Simulation summary

formula	space group	case	functional	remark	result	observed
ordered Hf₀.₆Zr₀.₄N	C2/m, monoclinic	point defect C_N (site 2 of 3), 1 in 15	r2SCAN meta-GGA	-	lattice constant a 5.575 Å; lattice constant b 3.224 Å; lattice constant c 13.31 Å; mean distance from the doped site to its 6 nearest neighbours 2.253 Å; change in volume per atom 0.577 %	-
Co3InSnS2	R-3m	Al substituting for Sn, 1 in 4	DFT (PBE)	-	lattice constant a 5.265 Å; lattice constant c 13.62 Å; mean distance from the doped site to its 6 nearest neighbours 2.573 Å; change in volume per atom -1.558 %	-
ordered Sn₀.₂₅Si₀.₇₅	P-4m2, tetragonal	point defect As_Sn, 1 in 8	r2SCAN meta-GGA	-	substitution energy 0.2 eV	-
AlIn2GaO6	R3	-	DFT (PBEsol)	doubtful	hole mass (harmonic mean over directions) 1.601 m_e	-
ZrTiO4	Pnc2	neutral Zr-on-Ti antisite, 24-atom cell, from the pure elements	PET-OMat-S (machine-learned potential)	-	defect formation energy -1.1 eV	-
MgV₂O₆	Amm2, orthorhombic	point defect P_O (1-fold site), 1 in 24	r2SCAN meta-GGA	-	net spin moment of the cell 1 μB; largest spin moment on one atom 0.343 μB	-
ZrTe2	P-3m1	sheet, 5 layers	PBE+D3(BJ)	-	work function 4.9 eV	-
Hg₃BiSbS₂Cl₈	Cm, monoclinic	-	SCAN	-	mean electron mass 1.53 electron masses	-
Si3C2Ge	P21	-	MACE-MPA-0 (machine-learned potential)	-	elastic Debye temperature 585.2 K	-
Al₅PAs₃Sb(010) surface	Cm, monoclinic	8.1 Å film	r2SCAN+D3(BJ)	-	electron affinity 4.1 eV	-
SnS₂(110) surface	I-42d, tetragonal	12.2 Å film	HSE06@PBE	-	ionization potential 7.2 eV	SnS2 (P-3m1): ionisation energy = 6.44 eV (single crystal, 300 K, slight surface contamination, possible band bending, XPS)
zincblende CdSe	F-43m, cubic	neutral point defect Vac_Se, 32-atom cell, Se-rich	PBE+D3	doubtful: it includes the strain energy of another functional's geometry	defect formation energy 3.0 eV	-
TbLaCo₄	F-43m, cubic	neutral point defect La_Tb, 24-atom cell	DFT (PBEsol)	-	mean outward shift of the defect site's first shell of neighbours 0.042 Å; largest shift of a host atom 0.060 Å	-
TiTaCN(11-20) surface	R3m, rhombohedral	7.7 Å film	PET-OMAD-S (machine-learned potential)	-	surface energy 3.3 J/m²	-
MgCdZn2S4	P3m1	-	DFT (PBEsol)	-	bulk modulus 68 GPa	-
Ge3Si2C	P3m1	neutral Si-on-C antisite, 24-atom cell, from the pure elements	DFT (PBEsol)	-	defect formation energy -2.5 eV	-